DFT results

ordered Zr₀.₅Ti₀.₅SeTe in P3m1, at 3 GPa
functional: rev-vdW-DF2
volume: 24.0 Å³/atom

Pb₄SnSe₃Te₂ in R3m
functional: PET-OMat-S (machine-learned potential)
volume: 31.7 Å³/atom

In4SiC4 in P63mc
functional: r2SCAN
volume: 15.6 Å³/atom

Ni₄BiSn₂Sb in I4/mmm
functional: PBEsol
volume: 17.9 Å³/atom